DFT results

MnNiAl2 (space group P4/mmm) by r2SCAN => Mn 3d partial density of states at the Fermi level per eV per Mn atom 0.72, Ni 3d partial density of states at the Fermi level per eV per Ni atom 0.46, Al 3p partial density of states at the Fermi level per eV per Al atom 0.23
monoclinic V₂Ni₂Rh (space group C2/m) by r2SCAN => V 3d partial density of states at the Fermi level per eV per V atom 0.96, Ni 3d partial density of states at the Fermi level per eV per Ni atom 0.52, Rh 4d partial density of states at the Fermi level per eV per Rh atom 0.46
Sc2HfAs2 (space group P4/mbm) by r2SCAN => Sc 3d partial density of states at the Fermi level per eV per Sc atom 0.55, Hf 5d partial density of states at the Fermi level per eV per Hf atom 0.89, As 4s partial density of states at the Fermi level per eV per As atom 0.005, As 4p partial density of states at the Fermi level per eV per As atom 0.057
rhombohedral Sc₄CuZn₂Al (space group R3̄m) by r2SCAN => Sc 3d partial density of states at the Fermi level per eV per Sc atom 0.87, Cu 3d partial density of states at the Fermi level per eV per Cu atom 0.14, Zn 3d partial density of states at the Fermi level per eV per Zn atom 0.016, Al 3p partial density of states at the Fermi level per eV per Al atom 0.24